Crystal; System; Functional; Remark; Result
rutile (TiO2); vanadium substitutional on Ti; DD-RSH-CAM; -; "nearest-neighbour distance d_NN of V (neighbour: O), charge +1 1.70 angstrom; V displacement from the ideal lattice site, charge state +1 0.27 angstrom; nearest-neighbour distance d_NN of V (neighbour: O), charge 0 1.76 angstrom; V displacement from the ideal lattice site, charge state 0 0.14 angstrom; nearest-neighbour distance d_NN of V (neighbour: O), charge -1 2.01 angstrom; V displacement from the ideal lattice site, charge state -1 0.00 angstrom"
α-cristobalite SiO2(101) with 4.9 single silanols per nm²; band of the Si-H stretch of SiH2 bonded to two O (2 modes per cell) at the reacting site after the step O-SiH3* + H2O → O-SiH2(OH)* + H2 (earlier: SiH3(NiPr2) binds at O-H and loses NiPr2 as HNiPr2), 1.6 nm² cell; r2SCAN+rVV10; "such values missed their lab check in r2SCAN+rVV10; the product may have lower forms"; "ω_harm (intensity-weighted mean) 2257 cm-1; band position with Morse anharmonic correction 2182 cm-1; ω_harm (D in place of H) 1624 cm-1"
amorphous InGaZnO4 of low density (5.24 g/cm³); "O atom (neighbours Zn at 1.90 Å (which has 3 O), Ga at 1.96 Å (5 O), In at 2.23 Å (5 O), In at 2.49 Å (5 O); 3.26 Å from the defect) at an O vacancy (charge +2; the missing O was bonded to 1 Ga and 2 Zn; nearest metals Zn at 2.1 Å, Zn at 3.1 Å, Zn at 3.3 Å, Zn at 3.4 Å and In at 3.4 Å)"; r2SCAN ΔSCF; "not checked against measurements; a learned potential made the glass; includes a lasting rearrangement of the glass; without the cell's charged background, about 0.2 eV higher per unit of positive charge"; O 1s binding energy relative to the average for oxygen in the defect-free film 0.38 eV
germanium-silicon bond oxidation by an aqueous etchant of H2O2 plus HF in the GeH2(SiH3)-SiH3 cluster used to model SiGe; +3 explicit H2O, [preassociated etchant] = 1 M, one-step oxidation; ωB97M-V/C-PCM//B3LYP-D4; this method missed its lab check; "G_rel of the reactant complex (RC) at 25 °C, with the infinitely separated reactants set to zero 34.8 kJ/mol; Gibbs energy of the transition state relative to the separated reactants (Ge-O forms, Si-O forms, Ge-Si breaks, O-O breaks and 4 H transfers, 25 °C) 127.5 kJ/mol; Gibbs free energy of the product complex relative to the separated reactants at 25 °C -394.8 kJ/mol"
aqueous cleavage of the Si-O bond of Si(OSi(OH)3)F2-OSi(OH)3 (a cluster model of SiO2) by H3PO4; microsolvated by 3 extra waters, 1 mol/L etchant, associative route; PBE0-D3(BJ)/SMD//B3LYP-D4; "this method missed its lab check; in ωB97M-V/SMD it lies below a neighboring minimum, so is no barrier from that side"; free energy of the Si–O bond-forming transition state TS1 relative to the isolated reactants at 25 °C 17.9 kJ/mol
cation-codoped polar orthorhombic ZrO2 containing In (6.25% of cation sites) and Nb (6.25% of cation sites); relaxed lattice parameters and positions (zero stress), one Zr28In2Nb2O64 SQS, no configurational averaging; PBEsol; not checked against measurements; "isotropic aggregate bulk modulus, (K_V + K_R)/2 198 GPa; Hill average of the shear modulus, μ_H 99 GPa"
Si-doped t-Hf0.5Zr0.5O2 (P42/nmc, 6.25% Si on cation sites); polar-phase (001) in-plane lattice, ε_∥ = -1%, this phase in its lowest-energy epitaxial orientation, single quasirandom Hf15Zr15Si2O64 supercell; LDA; "not checked against measurements; the tetragonal cell is distorted, and is tetragonal only on average"; calculated bandgap energy (counting any defect levels) 4.23 eV
Cl-terminated Si(100)-(2×1), one Cl per dimer atom; etch step (*Si)2(*SiCl)SiCl + Cl2(g) → (*Si)(*SiCl)SiCl2 + *SiCl (Cl2 breaking the Si-Si back bond), 1.18 nm^2 surface supercell; rev-vdW-DF2//r2SCAN+rVV10; not checked against measurements; "pre-reaction adsorption energy, negative for a bound state -0.13 eV; ΔE from the separated reactants to the product -1.42 eV"